Relaxed structures from a DFT study of Mg substituting for Si at the coincidence interface of Si-terminated CoSi2(111) with β-Si3N4(0001)

They can include metastable forms and reference structures, such as a clean host or a free molecule. Learned potentials proposed many of the starting structures, and made any amorphous part.

A periodic cell (Co20MgN32Si63), relaxed in r2SCAN with the first 26 atoms held:
116
Lattice="7.5171 0 0 -3.7586 6.51 0 3.7586 -2.17 27.2728" pbc="T T T"
Si 3.755 2.171 0.519
Si 0.167 2.176 0.615
Si -1.964 5.275 0.615
Si 1.785 5.571 0.615
Si 9.728 -1.459 23.218
Si 5.142 -1.187 23.218
Si 7.67 2.648 23.218
N -0.004 4.341 23.22
N 2.367 0.247 23.263
N 6.115 1.931 23.263
N 2.783 4.335 23.263
N 8.937 -1.884 24.659
N 5.17 -0.29 24.659
N 8.434 2.176 24.659
Si 2.268 1.125 24.775
Si 5.404 1.406 24.775
N 3.755 2.171 24.774
Si 3.593 3.982 24.775
Si 9.295 -1.256 26.278
Si 5.535 -0.913 26.278
Si 7.711 2.172 26.278
Si 3.755 2.171 26.638
Co 7.246 -2.151 27.038
Co 9.51 0.845 27.038
Co 5.784 1.308 27.038
Co -0.004 4.341 27.212
Si 3.694 0.018 2.102
Si 5.636 3.205 2.102
Si 1.908 3.292 2.102
Si 7.504 0.004 2.195
Co 0.037 2.183 2.867
Co 3.747 2.172 2.866
Co -1.91 5.385 2.866
Co 1.835 5.466 2.864
Si 5.639 1.116 3.643
Si -0.014 4.347 3.635
Si 3.718 4.344 3.639
Si 1.883 1.068 3.653
Si -0.022 2.173 5.172
Si 3.729 2.173 5.171
Si -1.908 5.433 5.171
Si 1.848 5.433 5.165
Co 1.851 1.095 5.947
Co 5.61 1.081 5.927
Co -0.028 4.347 5.925
Co 3.729 4.348 5.918
Si 3.724 0.004 6.707
Si 7.488 0.004 6.703
Si 1.852 3.275 6.697
Si 5.609 3.254 6.662
Si 1.827 1.133 8.235
Si 5.58 1.068 8.22
Si -0.047 4.349 8.229
Si 3.745 4.363 8.207
Co 5.61 3.223 8.914
Co 3.665 -0.003 9.021
Co 7.486 0.012 9.012
Co 1.863 3.342 9.005
Si 3.695 2.17 9.705
Si 0.036 2.171 9.769
Si -1.957 5.384 9.792
Si 1.833 5.517 9.783
Si 1.919 3.492 11.243
Si 3.545 -0.011 11.28
Mg 5.615 3.083 11.297
Si 7.491 0.018 11.367
Co 5.504 -0.826 12.136
Co 3.502 2.121 12.056
Co 0.382 2.131 12.177
Co 5.472 5.266 12.189
Si -0.009 4.348 12.554
Si 3.552 4.37 12.892
Si 1.923 0.805 12.991
Si 5.758 1.224 12.957
Si 5.25 -1.122 14.414
Si 0.194 2.523 14.422
N 0.024 4.33 14.429
Si 5.891 5.073 14.433
N 2.85 4.344 14.522
N 2.378 0.257 14.583
N 6.125 1.876 14.555
N 5.156 -0.248 15.931
N 0.992 2.169 15.942
N 5.166 4.562 15.936
Si 2.388 1.181 16.001
Si 5.317 1.456 15.986
N 3.772 2.167 15.97
Si 3.605 3.859 15.967
Si 5.144 -1.16 17.395
N 2.365 0.218 17.433
N 6.153 1.923 17.425
Si 0.198 2.635 17.401
N 0.007 4.335 17.385
N 2.783 4.352 17.411
Si 5.956 5.019 17.402
N 5.16 -0.223 18.856
Si 2.389 1.141 18.89
Si 5.337 1.489 18.882
N 0.998 2.153 18.864
N 3.763 2.166 18.885
Si 3.561 3.868 18.877
N 5.131 4.569 18.86
Si 9.702 -1.495 20.319
Si 5.133 -1.148 20.316
N 2.363 0.215 20.345
N 6.148 1.934 20.341
Si 7.718 2.637 20.319
N 0 4.338 20.311
N 2.768 4.352 20.336
N 5.16 -0.228 21.777
Si 2.378 1.158 21.802
Si 5.323 1.481 21.799
N 0.981 2.154 21.78
N 3.757 2.169 21.811
Si 3.569 3.87 21.799
N 5.131 4.582 21.779

A periodic cell (Co20MgN32Si63), relaxed in r2SCAN with the first 26 atoms held:
116
Lattice="7.5171 0 0 -3.7586 6.51 0 3.7586 -2.17 27.2728" pbc="T T T"
Si 3.755 2.171 0.519
Si 0.167 2.176 0.615
Si -1.964 5.275 0.615
Si 1.785 5.571 0.615
Si 9.728 -1.459 23.218
Si 5.142 -1.187 23.218
Si 7.67 2.648 23.218
N -0.004 4.341 23.22
N 2.367 0.247 23.263
N 6.115 1.931 23.263
N 2.783 4.335 23.263
N 8.937 -1.884 24.659
N 5.17 -0.29 24.659
N 8.434 2.176 24.659
Si 2.268 1.125 24.775
Si 5.404 1.406 24.775
N 3.755 2.171 24.774
Si 3.593 3.982 24.775
Si 9.295 -1.256 26.278
Si 5.535 -0.913 26.278
Si 7.711 2.172 26.278
Si 3.755 2.171 26.638
Co 7.246 -2.151 27.038
Co 9.51 0.845 27.038
Co 5.784 1.308 27.038
Co -0.004 4.341 27.212
Si 3.706 0.015 2.102
Si 5.646 3.206 2.103
Si 1.916 3.289 2.102
Si 7.515 0.001 2.197
Co 0.046 2.184 2.866
Co 3.759 2.17 2.858
Co -1.895 5.38 2.867
Co 1.846 5.461 2.867
Si 1.897 1.065 3.641
Si 5.652 1.113 3.642
Si 0 4.344 3.649
Si 3.732 4.339 3.641
Si -0.001 2.176 5.169
Si 3.755 2.17 5.158
Si -1.879 5.42 5.169
Si 1.87 5.424 5.169
Co 1.878 1.089 5.923
Co 5.63 1.083 5.925
Co 3.758 4.336 5.925
Co -0.004 4.34 5.956
Si 3.746 0.007 6.699
Si 7.514 0 6.652
Si 5.631 3.244 6.696
Si 1.884 3.258 6.696
Si 1.862 1.115 8.214
Si 5.605 1.059 8.215
Si -0.007 4.337 8.249
Si 3.783 4.332 8.216
Co 7.51 0.001 8.902
Co 3.694 -0.005 9.012
Co 5.663 3.207 9.007
Co 1.9 3.304 9.006
Si 3.754 2.172 9.685
Si 0.058 2.171 9.759
Si -1.917 5.371 9.76
Si 1.845 5.475 9.757
Si 3.544 -0.024 11.28
Mg 7.505 -0.003 11.349
Si 5.741 3.085 11.279
Si 1.955 3.43 11.277
Co 3.752 2.162 11.943
Co 5.445 -0.87 12.173
Co 0.269 2.215 12.174
Co 5.527 5.156 12.175
Si -0.011 4.336 12.583
Si 1.995 0.944 12.933
Si 5.687 1.259 12.934
Si 3.565 4.297 12.931
Si 5.234 -1.131 14.431
Si 0.149 2.529 14.432
Si 5.861 5.105 14.431
N 2.352 0.289 14.542
N 6.076 1.895 14.542
N -0.011 4.337 14.451
N 2.82 4.316 14.54
N 5.148 -0.246 15.938
N 0.962 2.164 15.937
N 5.14 4.586 15.938
Si 2.366 1.184 15.982
Si 5.295 1.46 15.983
N 3.75 2.168 15.986
Si 3.589 3.859 15.982
Si 5.13 -1.158 17.401
N 2.352 0.224 17.423
N 6.135 1.929 17.422
Si 0.181 2.637 17.401
N -0.008 4.339 17.388
N 2.766 4.352 17.423
Si 5.941 5.026 17.401
N 5.149 -0.219 18.861
Si 2.379 1.144 18.882
Si 5.326 1.492 18.883
N 0.986 2.153 18.86
N 3.752 2.169 18.891
Si 3.551 3.87 18.882
N 5.121 4.573 18.861
Si 9.696 -1.493 20.318
Si 5.127 -1.146 20.319
N 2.356 0.218 20.341
N 6.142 1.936 20.34
Si 7.712 2.638 20.318
N -0.006 4.34 20.312
N 2.761 4.355 20.341
N 5.156 -0.226 21.78
Si 2.375 1.158 21.799
Si 5.32 1.483 21.799
N 0.977 2.154 21.779
N 3.754 2.17 21.813
Si 3.567 3.871 21.799
N 5.128 4.583 21.78

A periodic cell (Co20MgN32Si63), relaxed in r2SCAN with the first 26 atoms held:
116
Lattice="7.5171 0 0 -3.7586 6.51 0 3.7586 -2.17 27.2728" pbc="T T T"
Si 3.755 2.171 0.519
Si 0.167 2.176 0.615
Si -1.964 5.275 0.615
Si 1.785 5.571 0.615
Si 9.728 -1.459 23.218
Si 5.142 -1.187 23.218
Si 7.67 2.648 23.218
N -0.004 4.341 23.22
N 2.367 0.247 23.263
N 6.115 1.931 23.263
N 2.783 4.335 23.263
N 8.937 -1.884 24.659
N 5.17 -0.29 24.659
N 8.434 2.176 24.659
Si 2.268 1.125 24.775
Si 5.404 1.406 24.775
N 3.755 2.171 24.774
Si 3.593 3.982 24.775
Si 9.295 -1.256 26.278
Si 5.535 -0.913 26.278
Si 7.711 2.172 26.278
Si 3.755 2.171 26.638
Co 7.246 -2.151 27.038
Co 9.51 0.845 27.038
Co 5.784 1.308 27.038
Co -0.004 4.341 27.212
Si 3.703 0.013 2.093
Si 5.645 3.201 2.093
Si 1.917 3.288 2.093
Si 7.513 -0.003 2.19
Co 3.758 2.168 2.849
Co 0.047 2.176 2.855
Co -1.901 5.379 2.857
Co 1.846 5.461 2.857
Si 1.898 1.062 3.622
Si 5.65 1.112 3.623
Si -0.002 4.34 3.617
Si 3.73 4.335 3.623
Si 3.755 2.164 5.143
Si 0.001 2.169 5.152
Si -1.881 5.413 5.153
Si 1.87 5.421 5.154
Co 1.885 1.085 5.899
Co 5.626 1.084 5.898
Co -0.004 4.333 5.904
Co 3.754 4.323 5.899
Si 7.514 -0.006 6.611
Si 3.751 -0.005 6.673
Si 5.634 3.244 6.67
Si 1.877 3.252 6.674
Si 1.869 1.106 8.184
Si 5.609 1.056 8.184
Si -0.004 4.331 8.185
Si 3.78 4.321 8.186
Co 7.514 -0.009 8.861
Co 3.711 -0.031 8.978
Co 5.676 3.22 8.975
Co 1.879 3.296 8.98
Si 3.758 2.163 9.707
Si 0.037 2.144 9.767
Si -1.916 5.388 9.77
Si 1.871 5.461 9.774
Si 7.517 -0.008 11.052
Si 3.677 0.056 11.224
Si 5.621 3.152 11.225
Si 1.954 3.256 11.226
Co 3.755 2.164 11.969
Co 5.721 -0.71 12.145
Co 0.241 1.909 12.136
Co 5.274 5.308 12.137
Mg 0 4.339 12.456
Si 2.138 0.978 12.999
Si 5.575 1.382 13.022
Si 3.517 4.149 13.006
Si 5.878 5.081 14.449
Si 5.208 -1.126 14.454
Si 0.16 2.559 14.453
N -0.008 4.342 14.477
N 2.397 0.265 14.58
N 6.07 1.965 14.594
N 2.771 4.288 14.584
N 5.163 -0.229 15.96
Si 2.371 1.175 16.011
Si 5.298 1.477 16.02
N 0.963 2.147 15.957
N 3.747 2.17 16.02
Si 3.576 3.86 16.013
N 5.122 4.594 15.956
Si 5.126 -1.15 17.417
N 2.356 0.218 17.448
Si 0.187 2.64 17.416
N -0.008 4.341 17.411
Si 5.938 5.021 17.414
N 6.138 1.941 17.453
N 2.757 4.354 17.45
N 5.147 -0.213 18.877
Si 2.381 1.143 18.898
Si 5.326 1.497 18.902
N 0.99 2.153 18.875
N 3.752 2.17 18.912
Si 3.548 3.871 18.899
N 5.118 4.571 18.876
Si 9.696 -1.494 20.326
Si 5.124 -1.144 20.327
Si 7.714 2.64 20.326
N -0.006 4.34 20.325
N 2.357 0.215 20.353
N 6.144 1.94 20.355
N 2.757 4.356 20.355
N 5.154 -0.224 21.787
Si 2.376 1.159 21.803
Si 5.319 1.483 21.804
N 0.98 2.155 21.786
N 3.754 2.171 21.822
Si 3.567 3.87 21.803
N 5.128 4.581 21.786

A periodic cell (Co20MgN32Si63), relaxed in r2SCAN with the first 26 atoms held:
116
Lattice="7.5171 0 0 -3.7586 6.51 0 3.7586 -2.17 27.2728" pbc="T T T"
Si 3.755 2.171 0.519
Si 0.167 2.176 0.615
Si -1.964 5.275 0.615
Si 1.785 5.571 0.615
Si 9.728 -1.459 23.218
Si 5.142 -1.187 23.218
Si 7.67 2.648 23.218
N -0.004 4.341 23.22
N 2.367 0.247 23.263
N 6.115 1.931 23.263
N 2.783 4.335 23.263
N 8.937 -1.884 24.659
N 5.17 -0.29 24.659
N 8.434 2.176 24.659
Si 2.268 1.125 24.775
Si 5.404 1.406 24.775
N 3.755 2.171 24.774
Si 3.593 3.982 24.775
Si 9.295 -1.256 26.278
Si 5.535 -0.913 26.278
Si 7.711 2.172 26.278
Si 3.755 2.171 26.638
Co 7.246 -2.151 27.038
Co 9.51 0.845 27.038
Co 5.784 1.308 27.038
Co -0.004 4.341 27.212
Si 3.704 -0.005 2.103
Si 5.645 3.186 2.101
Si 1.919 3.27 2.102
Si 7.514 -0.024 2.195
Co 3.757 2.148 2.864
Co 0.049 2.156 2.857
Co -1.898 5.358 2.865
Co 1.847 5.438 2.865
Si 1.896 1.039 3.641
Si 5.652 1.088 3.636
Si 0 4.315 3.634
Si 3.732 4.314 3.648
Si 0 2.126 5.158
Si 3.755 2.13 5.167
Si -1.886 5.376 5.165
Si 1.878 5.381 5.166
Co 1.87 1.041 5.925
Co 5.639 1.042 5.915
Co -0.008 4.288 5.926
Co 3.763 4.296 5.939
Si 3.753 -0.047 6.653
Si 7.51 -0.043 6.697
Si 1.877 3.213 6.69
Si 5.638 3.197 6.706
Si 1.85 1.046 8.212
Si 5.621 0.987 8.198
Si -0.006 4.257 8.223
Si 3.777 4.286 8.222
Co 3.714 -0.085 8.933
Co 7.504 -0.046 9.014
Co 5.666 3.13 9.03
Co 1.897 3.238 8.99
Si 3.746 2.089 9.625
Si -1.922 5.326 9.717
Si 0.074 2.099 9.826
Si 1.869 5.407 9.772
Si 3.547 -0.146 11.161
Si 2.017 3.252 11.238
Si 5.763 3.098 11.314
Si 7.541 -0.02 11.39
Co 3.876 1.897 11.852
Co 5.585 5.235 12.015
Co 5.459 -0.757 12.101
Co 0.286 2.145 12.162
Si 0.052 4.314 12.545
Si 1.997 0.891 12.859
Si 5.854 1.249 12.96
Mg 3.673 4.149 13.011
Si 0.161 2.57 14.435
N -0.047 4.372 14.396
Si 5.836 5.134 14.399
Si 5.219 -1.113 14.459
N 2.347 0.324 14.499
N 6.083 1.921 14.559
N 2.665 4.276 14.651
N 0.942 2.163 15.937
N 5.11 4.623 15.922
N 5.096 -0.202 15.951
Si 2.363 1.207 15.962
Si 5.274 1.494 15.997
N 3.738 2.205 15.995
Si 3.538 3.902 16.001
Si 5.113 -1.134 17.406
N 2.345 0.244 17.408
N 6.123 1.95 17.432
Si 0.171 2.651 17.401
N -0.021 4.353 17.373
Si 5.927 5.045 17.385
N 2.755 4.389 17.466
N 5.127 -0.2 18.872
Si 2.374 1.158 18.873
Si 5.314 1.509 18.889
N 0.978 2.163 18.859
N 3.743 2.188 18.9
Si 3.548 3.892 18.896
N 5.122 4.587 18.859
Si 9.697 -1.483 20.313
Si 5.122 -1.135 20.321
N 2.353 0.228 20.336
N 6.137 1.945 20.346
Si 7.709 2.645 20.318
N -0.006 4.346 20.315
N 2.76 4.371 20.355
N 5.15 -0.221 21.786
Si 2.374 1.161 21.795
Si 5.317 1.487 21.8
N 0.975 2.157 21.78
N 3.752 2.175 21.819
Si 3.569 3.876 21.8
N 5.131 4.588 21.78

A slab (Co20MgN32Si63), relaxed in r2SCAN with the first 26 atoms held:
116
Lattice="7.5171 0 0 -3.7586 6.51 0 0 0 38.84" pbc="T T F"
Si 0.153 2.648 15.513
N -0.004 4.341 15.516
Si -1.548 5.051 15.513
Si 1.383 5.323 15.513
N 2.367 0.247 15.559
N 6.115 1.93 15.559
N 2.783 4.335 15.559
N 0.917 2.176 16.954
N -2.339 4.626 16.954
N 1.41 6.22 16.954
Si 2.268 1.125 17.071
Si 5.404 1.406 17.071
N 3.755 2.171 17.07
Si 3.593 3.981 17.071
Si 0.194 2.171 18.574
Si -1.982 5.254 18.574
Si 1.775 5.597 18.574
Si 3.755 2.171 18.934
Co 1.993 0.845 19.334
Co 5.784 1.308 19.334
Co 3.487 4.359 19.334
Co -0.004 4.341 19.508
Si 7.513 0.001 20.088
Si 3.926 0.006 20.184
Si 1.795 3.105 20.184
Si 5.544 3.401 20.184
Mg 4.31 3.015 5.973
N -0.03 4.304 6.472
Si -1.771 5.128 6.521
N 2.372 0.247 6.668
N 6.02 1.909 6.709
N 2.746 4.253 6.795
Si -0.076 2.685 6.957
Si 1.363 5.071 7.017
Si 2.342 1.105 8.082
N 3.735 2.187 8.098
Si 5.295 1.434 8.19
N 0.932 2.157 8.217
N -2.403 4.59 8.214
Si 3.549 3.92 8.282
N 1.337 6.232 8.256
N 2.356 0.25 9.648
Si -1.604 5.049 9.645
N 6.112 1.883 9.676
Si 0.158 2.605 9.709
N -0.032 4.316 9.654
N 2.739 4.354 9.743
Si 1.336 5.341 9.752
Si 2.376 1.141 11.124
N 3.745 2.177 11.142
N -2.396 4.592 11.14
Si 5.31 1.491 11.158
N 0.97 2.137 11.151
Si 3.559 3.879 11.181
N 1.363 6.291 11.178
N 2.363 0.227 12.609
N 6.13 1.935 12.619
Si 0.187 2.63 12.611
N -0.008 4.333 12.6
N 2.762 4.355 12.639
Si -1.58 5.027 12.598
Si 1.364 5.357 12.63
Si 2.374 1.154 14.082
Si 5.319 1.485 14.092
N 0.971 2.147 14.069
N 3.752 2.172 14.098
Si 3.57 3.873 14.097
N -2.386 4.59 14.067
N 1.396 6.285 14.078
Si 1.888 1.029 21.673
Si 5.676 1.128 21.672
Si 3.7 4.359 21.671
Si -0.004 4.343 21.768
Co 3.808 0.01 22.447
Co 1.857 3.205 22.442
Co 5.599 3.3 22.446
Co 3.754 6.509 22.444
Si -0.036 2.167 23.226
Si 3.755 2.169 23.223
Si 1.893 5.397 23.227
Si -1.869 5.455 23.228
Si 3.763 0.005 24.758
Si 7.512 0.004 24.754
Si 1.868 3.248 24.753
Si 5.628 3.266 24.755
Co -0.014 2.173 25.512
Co 3.753 2.178 25.522
Co -1.883 5.435 25.521
Co 1.882 5.418 25.519
Si 1.868 1.094 26.283
Si 5.635 1.085 26.282
Si -0.005 4.341 26.287
Si 3.758 4.346 26.305
Si -0.009 2.178 27.81
Si 3.751 2.189 27.823
Si -1.891 5.433 27.821
Si 1.881 5.429 27.818
Co 1.883 1.089 28.584
Co 5.617 1.085 28.583
Co 3.755 4.349 28.63
Co -0.006 4.361 28.588
Si -0.007 0.017 29.357
Si 3.751 0.008 29.408
Si -1.878 3.256 29.357
Si 1.868 3.259 29.357
Si 1.87 1.101 30.868
Si 5.633 1.1 30.867
Si -0.006 4.351 30.874
Si 3.752 4.354 30.926
Co -0.007 0.04 31.633
Co -1.865 3.255 31.631
Co 1.853 3.256 31.632
Co 3.751 0.015 31.715
Si 3.753 2.198 32.258
Si -1.899 5.429 32.261
Si 1.885 5.431 32.263

A slab (Co20MgN32Si63), relaxed in r2SCAN with the first 26 atoms held:
116
Lattice="7.5171 0 0 -3.7586 6.51 0 0 0 38.84" pbc="T T F"
Si 0.153 2.648 15.513
N -0.004 4.341 15.516
Si -1.548 5.051 15.513
Si 1.383 5.323 15.513
N 2.367 0.247 15.559
N 6.115 1.93 15.559
N 2.783 4.335 15.559
N 0.917 2.176 16.954
N -2.339 4.626 16.954
N 1.41 6.22 16.954
Si 2.268 1.125 17.071
Si 5.404 1.406 17.071
N 3.755 2.171 17.07
Si 3.593 3.981 17.071
Si 0.194 2.171 18.574
Si -1.982 5.254 18.574
Si 1.775 5.597 18.574
Si 3.755 2.171 18.934
Co 1.993 0.845 19.334
Co 5.784 1.308 19.334
Co 3.487 4.359 19.334
Co -0.004 4.341 19.508
Si 7.513 0.001 20.088
Si 3.926 0.006 20.184
Si 1.795 3.105 20.184
Si 5.544 3.401 20.184
N -0.004 4.341 6.499
N 2.316 0.265 6.726
N 6.125 1.878 6.726
N 2.824 4.37 6.726
Si -0.03 2.67 6.98
Si -1.438 5.198 6.98
Si 1.456 5.154 6.98
Si 2.369 1.163 8.146
Si 5.32 1.474 8.146
Si 3.575 3.875 8.146
N 3.755 2.171 8.188
N 1.012 2.252 8.246
N -2.321 4.505 8.245
N 1.297 6.265 8.245
N 2.315 0.242 9.674
N 6.146 1.889 9.674
Si 0.178 2.627 9.725
N -0.004 4.341 9.68
N 2.804 4.383 9.674
Si -1.579 5.04 9.725
Si 1.389 5.355 9.725
Si 2.382 1.146 11.145
Si 5.328 1.494 11.145
N 3.755 2.171 11.149
Si 3.554 3.872 11.145
N 0.991 2.162 11.166
N -2.389 4.569 11.166
N 1.386 6.292 11.165
N 2.36 0.224 12.619
N 6.138 1.936 12.619
Si 0.191 2.638 12.619
N -0.004 4.341 12.61
N 2.766 4.352 12.619
Si -1.576 5.023 12.619
Si 1.374 5.362 12.619
Si 2.377 1.156 14.087
Si 5.322 1.484 14.087
N 0.976 2.151 14.075
N 3.755 2.171 14.099
Si 3.566 3.872 14.087
N -2.389 4.587 14.075
N 1.402 6.284 14.075
Si 1.886 1.034 21.672
Si 5.676 1.132 21.67
Si 3.701 4.365 21.671
Si -0.004 4.349 21.767
Co 3.807 0.015 22.447
Co 7.512 0.005 22.445
Co 1.855 3.21 22.443
Co 5.602 3.304 22.445
Si -0.036 2.171 23.229
Si 3.756 2.176 23.22
Si 1.894 5.402 23.226
Si -1.87 5.459 23.227
Si -0.005 0.012 24.753
Si 3.763 0.014 24.756
Si -1.89 3.275 24.754
Si 1.869 3.258 24.752
Co -0.013 2.183 25.52
Co 3.753 2.186 25.519
Co -1.882 5.445 25.52
Co 1.881 5.429 25.518
Si 1.873 1.102 26.277
Si 5.63 1.093 26.276
Si -0.005 4.356 26.277
Si 3.758 4.356 26.288
Si -0.007 2.187 27.82
Si 3.752 2.195 27.824
Si -1.887 5.444 27.823
Si 1.879 5.441 27.821
Co 1.876 1.103 28.577
Co 5.627 1.099 28.576
Co -0.005 4.36 28.577
Co 3.756 4.357 28.604
Si -0.006 0.032 29.357
Si 3.751 0.015 29.369
Si -1.871 3.263 29.354
Si 1.862 3.266 29.354
Si 1.868 1.117 30.892
Si 5.637 1.116 30.891
Si -0.005 4.361 30.896
Si 3.753 4.372 30.902
Co 3.752 0.027 31.633
Co 1.904 3.299 31.629
Co 5.602 3.299 31.628
Co 3.753 6.508 31.631
Si 3.754 2.183 32.305
Si -1.876 5.456 32.308
Si 1.865 5.457 32.309
Mg -0.008 2.204 32.907
